Simulation summary

non-crystalline SiO₂ carrying 4.1 OH per nm² of surface, C atom (in a molecule with no bond to the surface; bonded to 2 F and C; one of 2 alike) of intact adsorbed hexafluorobutadiene, 0.69 nm⁻² coverage
functional: PBEsol ΔSCF on r2SCAN+rVV10 geometries
remark: its lab check passed, but had no case like this; one small patch, and a learned potential made the glass; the surface is metastable, as it has a lower form
core-level C 1s binding energy (from the vacuum level of the adsorbate-free surface, calibrated to one measured line): 295.27 eV